DFT results

Compound & Method & Remark & Formation energy relative to CH$_4$(g) and H$_2$(g) [eV] \\
\hline
cyclo[C(C)CHCHCHCH] on Ni-terminated δ-Ni$_2$Si(100) (axes b < a < c) & rev-vdW-DF2 & this method missed its lab check & 6.97 \\